Simulation summary

Crystal & System & Method & Calculated band gap [eV] \\
\hline
B$_{2}$PN & 2D form & LAK & 2.15 \\